CH$_{3}$CH(CH$_{2}$)CH$_{3}$ ligand loss from adsorbed Al(CH$_{3}$CH(CH$_{2}$)CH$_{3}$)(acac) giving surface-bound Al(acac) and CH$_{3}$CH(CH$_{2}$)CH$_{3}$ species on RuAl(110) (Al/Ru-terminated), acac: acetylacetonate by r2SCAN+rVV10//rev-vdW-DF2 (remark: the same calculation in rev-vdW-DF2 missed its lab check; the slab's lower magnetic state isn't used) → activation barrier from the adsorbed reactant 1.18 eV
dissociation of adsorbed N$_{2}$O into adsorbed NO and N on CH$_{2}$CHCH$_{2}$-precovered Mo(110) (2.7 CH$_{2}$CHCH$_{2}$ per nm²), 1.12 nm² cell by r2SCAN+rVV10//rev-vdW-DF2 (remark: the same calculation in rev-vdW-DF2 missed its lab check on clean surfaces' barriers; an adsorbed state may be short-lived; it may split as it lands) → activation barrier from the adsorbed reactant 0.61 eV
TiCl$_{4}$* dissociation to TiCl$_{3}$* + Cl* over H-precovered (17.6 nm⁻²), Si-terminated C54-TiSi$_{2}$(111), 1.36 nm² cell by RPBE//rev-vdW-DF2 (remark: the surface itself rearranges; the layer has a lower arrangement that the search missed; the barrier may be too high, as the path starts above the reactants' lowest state; the search may have missed a lower arrangement of the layer; may include a further rebuilding of the surface; the reactant is unbound in this method, so this means little) → activation barrier from the adsorbed reactant 1.00 eV
reaction Ru(chd)(CO)3* → Ru(cyclo[CH2CHCHCHCHCH])(CO)3* + H* on Ru(10-15) precovered with 11.8 H per nm², 1.69 nm² cell, chd: 1,3-cyclohexadiene by optB88-vdW//rev-vdW-DF2 (remark: the same calculation in rev-vdW-DF2 missed its lab check on clean surfaces' barriers; an adsorbed state may be short-lived) → activation barrier from the adsorbed reactant 0.68 eV
the reaction CCC* → C2* + C* on Al/Cu-terminated θ-CuAl2(101) by rev-vdW-DF2 (remark: this method missed its lab check; the surface itself rearranges) → activation barrier from the adsorbed reactant 1.51 eV
decomposition AlH(CH$_{3}$)I* → AlHI* + CH$_{3}$* on CuAl(001) in its η2 phase (Al/Cu-terminated, axes b < c < a) by optB88-vdW//rev-vdW-DF2 (remark: the same calculation in rev-vdW-DF2 missed its lab check) → activation barrier from the adsorbed reactant 0.74 eV, energy of the transition state relative to the gas-phase reactant -1.51 eV
the reaction Ir(cod)(Cp)* → Ir(cod)* + (Cp)* on Ir(211), cod: 1,5-cyclooctadiene by optB88-vdW//rev-vdW-DF2 (remark: the same calculation in rev-vdW-DF2 missed its lab check; an adsorbate's ring lies on the surface, and has nearly left its metal; the path may rise further; only an estimate, as no saddle converged) → activation barrier from the adsorbed reactant 1.34 eV
the reaction CH2C(O)CHC(CH)O* → CH2C(O)CHC(C)O* + H* on Rh(100) by rev-vdW-DF2 (remark: this method missed its lab check) → activation barrier from the adsorbed reactant 0.64 eV